* zinc-blende SiGe (F-43m), Ag on Si's site, an ordered alloy, charge +1, spin 1, about Cs symmetry, nucleus: Si with 4 Ge at 2.37 to 2.40 Å, 4.72 Å from the atom with the most spin, mean of 2 alike: HSE06 (remark: the isotropic part lacks core polarization) A_iso(²⁹Si) -1.65 MHz, anisotropic ²⁹Si hyperfine constant b (A∥ = a + 2b) -2.11 MHz
* the reaction BHOC(CF3)(CHC(CF3)(O))* → hfac* + BH* on Ir(100), hfac: hexafluoroacetylacetonate: r2SCAN+rVV10//rev-vdW-DF2 (remark: not checked against measurements) energy of reaction with all species adsorbed separately -0.56 eV
* sliding parallel WSi2N4 bilayer, from AbBcBbA BcCaCcB to AbBcBbA CaAbAaC stacking, 1 GPa out-of-plane compression, bottom-to-top site notation, anions capitalized: LDA (remark: the same calculation in r2SCAN+rVV10 missed its lab check) domain wall (DW) width (shear type, Frenkel-Kontorova estimate) 6.67 nm
* one chlorine atom introduced into the amorphous Ti42C17N41 structure, averaged over cells, excluding ZPE: r2SCAN (remark: not checked against measurements; the glass itself settled at a saddle, which makes this unsure; a site's energy may be too low, if the glass itself settled; a most stable site has a host atom moved to another place, and a lower one may have been missed; an unconverged hop may be higher; leaves out a cell with no converged saddle; for H in metallic glasses such barriers are mostly above the measured ones; a learned potential made the glass) activation barrier for diffusion 4.63 eV